compound	symmetry	system	method	remark	calculated bandgap of the photodiode absorber [eV]
HP3-silicon disulfide	-	-	HSE06, without spin-orbit coupling	-	4.28
ordered MgSn0.5Ge0.5Sb2	I-4	wavelength: 850, thickness: 1000, diameter: 20, bias: 1, gap: HSE06, bands: hse06	HSE06, with r2SCAN's spin-orbit correction	-	0.77
HgZnAsI	Pna21	wavelength: 355, thickness: 2000, diameter: 80, bias: 5, gap: HSE06, bands: semilocal	HSE06, with r2SCAN's spin-orbit correction	-	2.65
BaGe2PN5	P212121	wavelength: 205, thickness: 2000, diameter: 50, bias: 3, gap: HSE06, bands: semilocal	HSE06, with r2SCAN's spin-orbit correction	-	3.83
h-MgO	P63/mmc	wavelength: 213, thickness: 1000, diameter: 30, bias: 2, gap: HSE06, bands: semilocal	HSE06, without spin-orbit coupling	-	5.05
CoAuO2	R-3m	wavelength: 530, thickness: 600, diameter: 10, bias: 0.5, gap: HSE06, bands: semilocal	HSE06, with r2SCAN's spin-orbit correction	-	1.30
BiAl2Se4	P4/nnc	-	HSE06, with r2SCAN's spin-orbit correction	-	2.13
Na3WSb3Te2O18	P3	wavelength: 248, thickness: 2000, diameter: 80, bias: 5, gap: HSE06, bands: semilocal	HSE06, with r2SCAN's spin-orbit correction	-	3.26
Tl2HgS4	I-4	wavelength: 940, thickness: 800, diameter: 10, bias: 2.8, gap: HSE06, bands: hse06, shift: -0.25	HSE06, with r2SCAN's spin-orbit correction and a shift set by hand	with an input set by hand	0.88
tricalcium tungstate	P21/c	wavelength: 193, thickness: 2000, diameter: 50, bias: 3, gap: HSE06, bands: semilocal	HSE06, with r2SCAN's spin-orbit correction	-	4.69
wurtzite BeTe	P63mc	wavelength: 355, thickness: 2000, diameter: 50, bias: 3, gap: HSE06, bands: semilocal	HSE06, with r2SCAN's spin-orbit correction	-	2.44
YCdSnSbO7	Imma	wavelength: 248, thickness: 2000, diameter: 50, bias: 3, gap: HSE06, bands: semilocal	HSE06, with r2SCAN's spin-orbit correction	-	3.74